DFT results

[r2SCAN] CaPtAgAl5 (space group Imm2): ⟨q_Bader⟩(Ca) = 1.42 e, ⟨q_Bader⟩(Pt) = -4.25 e, ⟨q_Bader⟩(Ag) = -2.58 e, ⟨q_Bader⟩(Al) = 1.08 e
[r2SCAN] Pt7Rh5 (space group C2/m, no. 12): net spin moment = 0.5 μB per atom
[r2SCAN] ZrNi4Ru (space group F-43m): real relative permittivity (n² − k²) at 633 nm = -1.5, optical dielectric constant (imaginary part, 633 nm) = 23
[r2SCAN] GaMgSc2 (space group Fm-3m, no. 225): reflectance at 450 nm = 49 %, reflectance at 550 nm = 50 %, reflectance at 633 nm = 60 %, reflectance at 650 nm = 60 %
[r2SCAN] BiSn4Pd3Sr2 (space group P-4m2, no. 115): imaginary part of the interband dielectric function at 3 eV = 10, imaginary part of the interband dielectric function at 5 eV = 5.9
[r2SCAN] Mo3V3Ge2 (space group R32, no. 155): per-atom electron population of the occupied Ge(4p) states = 3.0, normalized first moment of the occupied Ge 4p projected density of states about E_F = -4.04 eV
[r2SCAN+rVV10] NaKN (space group C2/m, no. 12): DOS(E_F) = 0.34 per eV per atom
[r2SCAN+rVV10] Ta2NaTe4 (space group C2/m, no. 12): avg. Bader vol. (Na) = 10.1 Å³, avg. Bader vol. (Ta) = 16.0 Å³, avg. Bader vol. (Te) = 36.4 Å³
[r2SCAN+rVV10] VNiAg2Se4 (space group P-42m, no. 111): heat of formation = -0.4 eV atom⁻¹
[HSE06] IrY5S4 (space group I4/mmm, no. 139): calculated band gap in the presence of spin-orbit coupling = 0.00 eV
[r2SCAN] Ni7Ge8 (space group P2/m, no. 10): distance between the nearest nickel and germanium atoms = 2.35 Å
[r2SCAN+U] Ni3PaO6 (space group R3): average volume per atom = 11 Å3/atom